Calculated properties

Calculations on a Co_Al center in zincblende AlAs with DD-RSH-CAM (remark: this charge state isn't settled) yield a nearest-neighbour Co–As distance, charge state 0 of 2.47 Å, a Δr(Co) from the lattice site, q = 0 of 0.00 Å, a nearest-neighbour Co–As distance, charge state -1 of 2.48 Å and a Δr(Co) from the lattice site, q = -1 of 0.02 Å.
Calculations on a Co_In center in cubic InAs in F-43m, #216 with r²SCAN+rVV10 yield a nearest-neighbour Co–As distance, charge state 0 of 2.41 Å, a Δr(Co) from the lattice site, q = 0 of 0.05 Å, a nearest-neighbour Co–As distance, charge state -1 of 2.42 Å and a Δr(Co) from the lattice site, q = -1 of 0.06 Å.